compound, system, method, remark, result
amorphous indium gallium oxide with an atomic In:Ga ratio of 1:1, "O atom (bonded to 1 In and 2 Ga; 3.84 Å from the defect) at an O vacancy holding two H (charge +2; as one H on metal and a hydroxyl; the missing O was bonded to 1 In and 2 Ga; nearest metals Ga at 1.6 Å, In at 2.1 Å, Ga at 2.7 Å, Ga at 3.0 Å and In at 3.2 Å)", r²SCAN, such values missed their lab check; a learned potential made the glass, ¹⁷O quadrupole coupling C_Q (eQV_zz/h) 4.77 MHz; η_Q 0.66
reaction Ti(N(CH3)2)3(Cp)* → Ti(cyclo[CCHCHCHCH])(N(CH3)2)3* + H* on Al-terminated Al3Ti(110), -, RPBE//rev-vdW-DF2, "the reactant is unbound in this method, so this means little", energy barrier for the surface reaction from the adsorbed initial state 1.76 eV
superlattice of alternating (001) layers of perovskite SrTiO3 and LaAlO3, "alternating 2 and 2 cation planes, zero stress", LDA, not checked against measurements, total energy relative to the perovskite end members (0.5 SrTiO3 + 0.5 LaAlO3) 34.6 meV per formula unit
(010)-oriented monoclinic HfO2 between two (001)-oriented TiN electrodes with O added at an areal density of 3.7 nm⁻², added O atom (bonded to 5 Ti at 2.10 to 2.24 Å; in the electrode's outer plane) at O on N's site (in the electrode's outer plane) in a stack, r²SCAN, one small model of the interface, ground-state atoms-in-molecules (AIM) charge on O -1.38 e
"a-InGaZnO4 (low density, 5.53 g/cc)", "Zn atom (neighbours O at 1.91, 2.01, 2.02 and 2.12 Å; H at 1.79 Å; nearest metal In at 3.04 Å; 1.79 Å from the defect) at interstitial H (charge 0; as H on metal; nearest metals Zn at 1.8 Å, Zn at 1.8 Å, Zn at 3.4 Å, Zn at 3.4 Å and Ga at 3.5 Å)", HSE06 on r2SCAN geometries, a learned potential made the glass; this form is never the stable one in HSE06, s-projected atomic spin population (PAW sphere) -0.010 electrons; p-orbital spin population in the atom's PAW sphere 0.009 electrons; l = 2 spin population in the atom's PAW augmentation sphere 0.058 electrons
gas-phase dissociative electron attachment e⁻ + Ir(Me-amd)(CO) → Ir(Me-amd)⁻ (rearranged) + CO, "Me-amd: N,N'-dimethylacetamidinato", r2SCAN-D4//ωB97X-D3(BJ), "not checked against measurements; includes a large, rough spin-orbit shift", thermochemical threshold at 0 K 2.70 eV
"amorphous Si2N2O with 1.7 NH2, 3.4 OH and 3.4 NH per nm²", "reaction N-H* + PCl3 → N-PCl2* + HCl, 1.18 nm² cell", optB88-vdW//r2SCAN+rVV10, r2SCAN+rVV10 missed its lab check on barriers; its edge-sharing tetrahedra may be unusually reactive; one patch of a glass that a learned potential made; the saddle covers only part of the step; the slab has a lower form, energy barrier with respect to the adsorbed state 0.90 eV; ΔE_TS (vs. separated reactants) 0.23 eV
CNH2 on the (110) surface of tungsten, -, rev-vdW-DF2, -, "shortest C-W distance (adsorbate C, surface W) 2.06 angstrom; shortest N-W distance (adsorbate N, surface W) 2.29 angstrom; adsorbate C–N bond length 1.42 angstrom; adsorbate N–H bond length 1.02 angstrom"